Q: What does PBEsol ΔSCF on r²SCAN+rVV10 geometries give for an As atom (bonded to 3 H, and to Co of the surface) of intact adsorbed AsH3 on pristine Co(0001) (at a coverage of 1.19/nm²) (remark: not checked against measurements; at best metastable, as a reacted form is lower)?
A: The XPS chemical shift of As 3d5/2 vs. As bonded to 3 H in AsH3(g) (adsorbate-free surface work function added) is -1.44 eV.